Computed values

We ran r2SCAN-L on tetragonal NiBiNO (P4/nmm) (at a pressure of 12 GPa) and found that its reflectance (589 nm) is 33.68 %, its index of refraction n for 589 nm light is 3.231, its extinction coefficient k at 589 nm is 1.259, its index of refraction n for 193 nm light is 1.923 and its extinction coefficient k at 193 nm is 2.179. When tetragonal IrRh₆In (P4/mmm) is calculated with OFR2, the reflectance (589 nm) is 76.47 %, the index of refraction n for 589 nm light is 2.399, the extinction coefficient k at 589 nm is 5.406, the index of refraction n for 193 nm light is 0.947 and the extinction coefficient k at 193 nm is 1.827.